DFT results

ordered Ga0.5Al0.5P in P-4m2 by r²SCAN → volume 20.6 Å³/atom